Q: What does r2SCAN+rVV10 give for HfZrPtSe6 (space group P3m1) (-0.5% biaxial strain in the (0001) plane)?
A: The energy relative to the unstrained cell is 0.606 meV/atom and the mean in-plane stress, positive in tension is -0.806 GPa.

Q: What does MACE-MPA-0 (machine-learned potential) give for CaGe4O9 (space group C2) (+0.5% biaxial strain in the (010) plane)?
A: The energy relative to the unstrained cell is 0.412 meV/atom and the mean in-plane stress, positive in tension is 1.045 GPa.